r2SCAN+rVV10//rev-vdW-DF2 run on reaction MoO2(acac)2* → MoO(acac)2* + O* on Mo(111), acac: acetylacetonate (remark: the same calculation in rev-vdW-DF2 missed its lab check; only an estimate, as no saddle converged) finished: activation barrier relative to the adsorbed reactant = 0.49 eV, energy of the activated complex relative to the reactant in the gas phase = -7.33 eV
optB88-vdW//rev-vdW-DF2 run on the reaction BH2OC(CH3)(CHC(CH3)(O))* → BHOC(CH3)(CHC(CH3)(O))* + H* on Rh(211) (remark: the same calculation in rev-vdW-DF2 missed its lab check; a lower, chelated state may have been missed) finished: activation barrier relative to the adsorbed reactant = 0.24 eV
optB88-vdW//rev-vdW-DF2 run on CH3CH2OH* dissociation into CH3CHOH* + H* on the Ru(0001) surface at an acac coverage of 2.5 nm⁻², 1.59 nm² cell, acac: acetylacetonate (remark: the same calculation in rev-vdW-DF2 missed its lab check on clean surfaces' barriers) finished: activation barrier relative to the adsorbed reactant = 0.94 eV, reverse activation barrier from the separately adsorbed products = 0.89 eV
r2SCAN+rVV10//rev-vdW-DF2 run on CHCH(CH)O* dissociation into CHCHO* and CH* on Ir(100) (remark: the same calculation in rev-vdW-DF2 missed its lab check) finished: activation barrier relative to the adsorbed reactant = 0.55 eV